Crystal; Space group; Functional; Volume [Å³/atom]
In3Al2NAs4; R3m; PET-OMat-S (machine-learned potential); 24.3
Pb2ZnS3; I4/mmm; MACE-MPA-0 (machine-learned potential); 26.3